Formula & Space group & System & experiment & Theory & Remark & Result \\
\hline
NiAl$_4$ & I4/m & (001) plane strained biaxially by +2.4% & - & r²SCAN & - & perpendicular strain ε$_⊥$ along the (001) normal -2.404 % \\
Sc$_2$TiIn & P4/mmm & - & - & GGA-PBEsol & - & average volume per atom 20.8 Å³ per atom \\
LuCoAl$_4$ & Cmcm & - & - & GGA-PBEsol & - & computed bandgap energy 0.00 eV \\
cubic perovskite BaRuO$_3$ & - & - & - & LAK & - & N(E) within ~0.2 eV of E$_F$ 0.266 states/eV per atom; spin polarisation in the vicinity of the Fermi level -39.07 %; maximum local spin moment 1.964 μB \\
Hf$_4$S$_5$Te$_3$ & P3m1 & - & - & HSE06+D3(BJ) & - & computed bandgap energy 0.00 eV \\
PdHF$_6$ & C2/m & (001) plane strained biaxially by -1.5% & - & rev-vdW-DF2 & doubtful: the average over energy may be far from the value at the Fermi level itself, and can even change the other way & N(E) within ~0.2 eV of E$_F$ 0.774 states/eV per atom \\
Zr$_4$NiPt$_3$Ge$_4$ & Pm & - & - & r²SCAN & - & calculated density 10.73 g/cm^3; average nearest-neighbour interatomic distance 2.585 Å; a-axis length 6.667 Å; unit-cell parameter b 3.957 Å; length of lattice vector c 7.622 Å; angle β between the conventional lattice vectors a and c 90.28 ° \\
CoCuAl$_2$ & I4/mmm & - & - & r²SCAN & - & average volume per atom 12.0 Å³ per atom \\
ScRuZn$_5$ & P4/mmm & (001) plane strained biaxially by +1.2% & - & r²SCAN & doubtful & maximum first-shell Sc–neighbour separation r$_{max}$ 3.105 Å \\
PdAg$_2$CuIn$_2$ & P3m1 & - & - & SevenNet-0 (machine-learned potential) & - & elastic stiffness constant C$_{11}$ 106.7 GPa; elastic stiffness constant C$_{12}$ 99.80 GPa; elastic stiffness constant C$_{13}$ 74.53 GPa; elastic stiffness constant C$_{33}$ 140.4 GPa; elastic stiffness constant C$_{44}$ 0.81 GPa \\
SiGe$_4$ & R$\bar{3}$m & (11$\bar{2}$0) plane strained biaxially by -1% & - & r²SCAN & - & E$_{strained}$ − E$_{unstrained}$ 3.026 meV per atom; average in-plane stress (tensile positive) -1.824 GPa \\
La$_2$NiSn & Pnma & - & - & GGA-PBEsol & - & average volume per atom 26.8 Å³ per atom \\
VSe$_2$ & P$\bar{3}$m1 & spins antiparallel between neighbouring (0001) planes & - & vdW-DF-C09 & doubtful: it includes the strain energy of another functional's geometry & ΔE with respect to the FM-initialized state -0.04 meV per V atom \\
NaSc2AsO6 & R3 & - & - & GGA-PBEsol & - & bulk modulus 130 GPa \\
tetragonal rutile SnO$_2$ & - & - & band gap 3.6 eV (bulk) & GW (G0W0@PBEsol) & - & computed direct band gap 2.682 eV \\
MgCdZn$_4$O$_6$ & Cm & - & - & MACE-MPA-0 (machine-learned potential) & - & heat of formation -1.70 eV atom⁻¹ \\